{"formula": "Ag12SiGeS2O16", "sg": "I-4m2", "xc": "DFT-r2SCAN", "alloy formation enthalpy from the I41/amd parent compounds Ag6SiSO8 and Ag6GeSO8 [meV/atom]": 0.025}
{"formula": "CaNb2Ru3", "sg": "P4/mmm", "case": "Mn substituting for Ru (14-fold site), 1 in 12", "xc": "MACE-MPA-0 (machine-learned potential)", "energy of substitution [eV]": 0.25}
{"formula": "InGeI3", "sg": "Cmcm", "case": "(110)-oriented surface, film thickness 16.5 Å", "xc": "DFT-HSE06", "remark": "doubtful: the cells may differ in a second way, such as a distortion that only some of them made, so their differences needn't come from the stated change", "E_vac − E_CBM [eV]": 3.55}
{"formula": "YFeF6", "sg": "C2/m", "case": "(100)-oriented surface, film thickness 5.2 Å", "xc": "DFT-PBEsol", "E_vac − E_CBM [eV]": 6.89}